Computed values

* gas-phase reaction ZnH(iBu) → ZnH + iBu: a collision-limit estimate on ωB97M(2)//PBE0-D3(BJ) (remark: not checked against measurements) common logarithm of an upper bound on the high-pressure-limit rate constant in s⁻¹ at 200 °C -14.4, common logarithm of an upper bound on the high-pressure-limit rate constant in s⁻¹ at 300 °C -8.7, common logarithm of an upper bound on the high-pressure-limit rate constant in s⁻¹ at 400 °C -4.6
* the gas-phase reaction SiCl3(NEt2) → SiCl2(NEt2) + Cl: a collision-limit estimate on PBE0-D3(BJ) (remark: not checked against measurements) common logarithm of an upper bound on the high-pressure-limit rate constant in s⁻¹ at 200 °C -32.3, common logarithm of an upper bound on the high-pressure-limit rate constant in s⁻¹ at 300 °C -23.7, common logarithm of an upper bound on the high-pressure-limit rate constant in s⁻¹ at 400 °C -17.6
* gas-phase reaction ZnClI → ZnCl + I: a collision-limit estimate on PBE0-D3(BJ) (remark: not checked against measurements) common logarithm of an upper bound on the high-pressure-limit rate constant in s⁻¹ at 200 °C -17.8, common logarithm of an upper bound on the high-pressure-limit rate constant in s⁻¹ at 300 °C -11.8, common logarithm of an upper bound on the high-pressure-limit rate constant in s⁻¹ at 400 °C -7.6
* gas-phase reaction Se(iPr)Cl → SeCl + iPr: a collision-limit estimate on CCSD(T)//PBE0-D3(BJ) (remark: not checked against measurements) common logarithm of an upper bound on the high-pressure-limit rate constant in s⁻¹ at 200 °C -9.4, common logarithm of an upper bound on the high-pressure-limit rate constant in s⁻¹ at 300 °C -4.4, common logarithm of an upper bound on the high-pressure-limit rate constant in s⁻¹ at 400 °C -1.0
* gas-phase reaction MnF → Mn + F: a collision-limit estimate on r²SCAN-D4//PBE0-D3(BJ) (remark: not checked against measurements) common logarithm of an upper bound on the high-pressure-limit rate constant in s⁻¹ at 200 °C -40.7, common logarithm of an upper bound on the high-pressure-limit rate constant in s⁻¹ at 300 °C -31.0, common logarithm of an upper bound on the high-pressure-limit rate constant in s⁻¹ at 400 °C -24.2
* gas-phase reaction Cr(C2H4)(CO)5 → Cr(C2H4)(CO)4 + CO: a collision-limit estimate on ωB97M-V//PBE0-D3(BJ) (remark: not checked against measurements) common logarithm of an upper bound on the high-pressure-limit rate constant in s⁻¹ at 200 °C 4.2, common logarithm of an upper bound on the high-pressure-limit rate constant in s⁻¹ at 300 °C 6.7, common logarithm of an upper bound on the high-pressure-limit rate constant in s⁻¹ at 400 °C 8.4
* the gas-phase reaction V(NiPr2)4 → V(NiPr2)3 + NiPr2: a collision-limit estimate on PBE0-D3(BJ) (remark: not checked against measurements) common logarithm of an upper bound on the high-pressure-limit rate constant in s⁻¹ at 200 °C 1.5, common logarithm of an upper bound on the high-pressure-limit rate constant in s⁻¹ at 300 °C 5.0, common logarithm of an upper bound on the high-pressure-limit rate constant in s⁻¹ at 400 °C 7.5
* gas-phase reaction SiF3Br → SiF3 + Br: a collision-limit estimate on PBE0-D3(BJ) (remark: not checked against measurements) common logarithm of an upper bound on the high-pressure-limit rate constant in s⁻¹ at 200 °C -27.5, common logarithm of an upper bound on the high-pressure-limit rate constant in s⁻¹ at 300 °C -19.8, common logarithm of an upper bound on the high-pressure-limit rate constant in s⁻¹ at 400 °C -14.4
* the gas-phase reaction YBr3 → YBr2 + Br: a collision-limit estimate on ωB97M(2)//PBE0-D3(BJ) (remark: not checked against measurements) common logarithm of an upper bound on the high-pressure-limit rate constant in s⁻¹ at 200 °C -32.1, common logarithm of an upper bound on the high-pressure-limit rate constant in s⁻¹ at 300 °C -23.5, common logarithm of an upper bound on the high-pressure-limit rate constant in s⁻¹ at 400 °C -17.5
* gas-phase reaction InMe3(NMe3) → InMe3 + NMe3: a collision-limit estimate on CCSD(T)//PBE0-D3(BJ) (remark: not checked against measurements) common logarithm of an upper bound on the high-pressure-limit rate constant in s⁻¹ at 200 °C 8.9, common logarithm of an upper bound on the high-pressure-limit rate constant in s⁻¹ at 300 °C 10.5, common logarithm of an upper bound on the high-pressure-limit rate constant in s⁻¹ at 400 °C 11.6
* gas-phase reaction GeH3(NEt2) → GeH2(NEt2) + H: a collision-limit estimate on CCSD(T)//PBE0-D3(BJ) (remark: not checked against measurements) common logarithm of an upper bound on the high-pressure-limit rate constant in s⁻¹ at 200 °C -20.3, common logarithm of an upper bound on the high-pressure-limit rate constant in s⁻¹ at 300 °C -13.8, common logarithm of an upper bound on the high-pressure-limit rate constant in s⁻¹ at 400 °C -9.2
* gas-phase reaction MoCl5(OMe) → MoCl5 + OMe: a collision-limit estimate on ωB97M-V//PBE0-D3(BJ) (remark: not checked against measurements; unsure, as CCSD(T) disagrees) common logarithm of an upper bound on the high-pressure-limit rate constant in s⁻¹ at 200 °C 1.5, common logarithm of an upper bound on the high-pressure-limit rate constant in s⁻¹ at 300 °C 4.5, common logarithm of an upper bound on the high-pressure-limit rate constant in s⁻¹ at 400 °C 6.6